{"compound": "AgIn3Sb2Te2", "space_group": "P-4m2", "method": "HSE06 hybrid DFT", "calculated band gap [eV]": 0.50}
{"compound": "Hf3ZrC2", "space_group": "#6", "system": "uniaxial strain ∥ [010]: -1%", "method": "r2SCAN meta-GGA", "calculated band gap [eV]": 0.00}
{"compound": "CdI2-type hafnium ditelluride", "system": "uniaxial strain ∥ [11-20]: -1.6%", "method": "rev-vdW-DF2", "density of states within about 0.2 eV of the Fermi level [states/eV per atom]": 0.299, "mean Fermi velocity [10⁵ m/s]": 4.849, "energy relative to the unstrained cell [meV/atom]": 1.703, "uniaxial stress, positive in tension [GPa]": -1.109}
{"compound": "C2H4Sb4", "space_group": "#9", "system": "4.5 GPa", "method": "PET-MAD-S 1.6+D3(BJ) (machine-learned potential)", "remark": "without LO-TO splitting", "top optical phonon [cm-1]": 3046}
{"compound": "NiMoF6", "space_group": "#148", "method": "PBEsol+SOC", "net moment [μB/atom]": 0.00}
{"compound": "TaZnGa2", "space_group": "P4/mmm", "system": "on the lattice of TaZnAl2", "method": "HSE06 hybrid DFT", "density of states within about 0.2 eV of the Fermi level [states/eV per atom]": 0.458}
{"compound": "Ti3MoAl2", "space_group": "P4/mmm", "system": "at 6 GPa", "method": "LAK", "volume [Å³/atom]": 15.9}
{"compound": "BeHg3STe3", "space_group": "#38", "method": "HSE06 hybrid DFT", "mean electron mass [m_e]": 0.06}
{"compound": "Zr2Ti5C3N4", "space_group": "#160", "system": "(0001) plane strained biaxially by +1.2%", "method": "r2SCAN meta-GGA", "lattice constant a [Å]": 3.148, "lattice constant c [Å]": 52.73, "density [g/cm³]": 5.655, "mean distance to the nearest neighbour [Å]": 2.184, "shortest distance from Zr to its first shell of neighbours [Å]": 2.251, "longest distance from Zr to its first shell of neighbours [Å]": 2.326}
{"compound": "TiNb4", "space_group": "#12", "system": "uniaxial strain ∥ [100]: -0.8%", "method": "TASK", "density of states within about 0.2 eV of the Fermi level [states/eV per atom]": 1.264}
{"compound": "C18H8N4S2", "space_group": "#12", "system": "1 GPa", "method": "vdW-DF2", "calculated band gap [eV]": 0.48}
{"compound": "CdHgZn2Te4", "space_group": "#6", "system": "(001) plane strained biaxially by -2.4%", "method": "PET-OMat-S (machine-learned potential)", "energy relative to the unstrained cell [meV/atom]": 7.996, "mean in-plane stress, positive in tension [GPa]": -1.635}